Task: estimate the DFT-LDA result for wurtzite AlN doped with 16.7% Lu on the cation sites (film orientation (0001), -3% biaxial strain, Al40Lu8N48 simulation cell, one quasi-random structure) (remark: not checked against measurements).
Answer: static permittivity perpendicular to c (at fixed strain) 8.69 and static permittivity along c (at fixed strain) 10.18

Q: What does r2SCAN meta-GGA give for Si dangling bond back-bonded to two Si and one O near the interface of the HfO2/SiO2/Si(001) stack (0.6 Å into the Si from interface 1, the upper (001) face of Si against SiO2, total charge 0, reaction: Si• + NH3 → Si-NH2 + H) (remark: one path at one site in one model; the bonds that change differ from those named; the released atom ends up bonded, not free; may include a change elsewhere in the stack; the products have a lower arrangement; not checked against measurements)?
A: The reverse barrier is 0.86 eV.

Task: estimate the DD-PBE0 on HSE06 geometries result for Ge on Ga's site next to a vacancy of Ga in β-Ga2O3 (C2/m) (charge 0, spin 1, on the Ga site with 4 O at a mean 1.84 Å and the Ga site with 4 O at a mean 1.84 Å, about C2h symmetry, nucleus: Ga with 6 O at 1.92 to 2.08 Å, 1.98 Å from the atom with the most spin, mean of 4 alike) (remark: the isotropic part lacks core polarization).
Answer: isotropic ⁶⁹Ga hyperfine coupling a -42.5 MHz and axial ⁶⁹Ga hyperfine coupling b (A∥ = a + 2b) -0.25 MHz

Task: estimate the r2SCAN meta-GGA result for Mg on Cu's site in Cu (Fm-3m) (remark: the same calculation in PBEsol missed its lab check).
Answer: relaxation volume 5.4 Å³, slope of the formation energy with tensile biaxial strain in the (111) plane -71 meV/% and slope of the formation energy with tensile strain under uniaxial stress along [100] -9 meV/%